DFT results

At the HSE06 level, triclinic ordered LiGaSTe$_{0.75}$Se$_{0.25}$ (P1, #1) shows an energy of mixing from LiGaSTe and LiGaSSe in the Cc structure of 4.889 meV/atom.